Computed values

When La substituting for Hf paired with an O vacancy at the 180° domain wall on (100) in polar orthorhombic (Pca2₁) HfO$_{2}$ (with the tetragonal pattern kept and the polar layers in register, charge +1, defect at (0.5, 0, 0.5) and (0.25, -0.25, 0.75) of the non-polar parent's cell, 3-fold O site, one defect per 51 Å² of wall) is calculated with r2SCAN on r2SCAN+rVV10 geometries (remark: not checked against measurements; the defect's form is only metastable; uncorrected for its images' field, which can attract the wall; the defect changes its form as the wall passes), the unsigned energy difference of the defect between the two domains is 0.480 eV.

We ran HSE06 on r2SCAN+rVV10 geometries on substitutional La on the Hf site at the 90° head-to-tail (011) domain wall of orthorhombic Pca2_1 Hf$_{0.5}$Zr$_{0.5}$O$_{2}$ (a twin that exchanges b and c, by the operation (a,c,b), cations ordered in planes that alternate along a, charge -1, defect at (0, 0, 0) of the non-polar parent's cell, one defect per 75 Å² of wall) (remark: not checked against measurements; the periodic cell distorts the wall's potential step; uncorrected for its images' field, which can attract the wall) and found that its unsigned energy difference of the defect between the two domains is 0.001 eV.

We ran LDA on r2SCAN+rVV10 geometries on a proton bound to O at the 180° domain wall on (11-20) in R3c LiTaO3 (the Y wall, charge +1, defect at (0.25, 0.625, 0.875) of the non-polar parent's rhombohedral cell, one defect per 81 Å² of wall) (remark: not checked against measurements; uncorrected for its images' field, which can attract the wall) and found that its unsigned energy difference of the defect between the two domains is 0.003 eV.

When La substituting for Al at the 180° domain wall on (10$\bar{1}$0) in wurtzite AlN (the zigzag inversion boundary IDB*, charge 0, one defect per 93 Å² of wall) is calculated with PBEsol on r2SCAN+rVV10 geometries (remark: not checked against measurements), the unsigned energy difference of the defect between the two domains is 0.000 eV.